Calculations on V2TiScGe2 (space group P4mm) with DFT (r2SCAN) yield a magnetic moment per atom of 0.0 Bohr magnetons per atom.